Calculated properties

[DD-PBE0 on HSE06 geometries] m-HfO2, molybdenum substituting for hafnium (MoHf), charge +1, spin 1/2, about C1 symmetry, nucleus: Mo with 7 O at 1.89 to 2.26 Å, part of the defect and with the most spin (remark: not checked against measurements): molybdenum-95 NQCC = 10.5 MHz